Computed values

rhombohedral ordered Ta₀.₅Nb₀.₅Co₂ (space group R-3m) (no spin) was studied in DFT-r2SCAN (remark: doubtful: it includes the strain energy of another functional's geometry), where its relative energy (reference: run with ferromagnetic initial moments) equals 78.03 meV per Co atom.
Co (space group Fm-3m) (no spin) was studied in DFT-r2SCAN (remark: doubtful: it includes the strain energy of another functional's geometry), where its relative energy (reference: run with ferromagnetic initial moments) equals 479.4 meV per Co atom.